Computed values

Q: What does DFT-r2SCAN give for UPdSn (space group P6_3/mmc, #194)?
A: The density of states within about 0.4 eV of the Fermi level is 0.786 states/eV per atom, the spin polarisation near the Fermi level is 46.82 % and the largest spin moment on one atom is 2.513 μB.
Experimentally, UPdSn (GaGeLi type, P63mc) has an ordered moment of 2 μB (for U, approximate value).

Task: estimate the SCAN+rVV10 result for CuAl2O4 (space group I41/amd).
Answer: density of states within about 0.4 eV of the Fermi level 0.424 states/eV per atom, spin polarisation near the Fermi level -97.22 % and largest spin moment on one atom 0.672 μB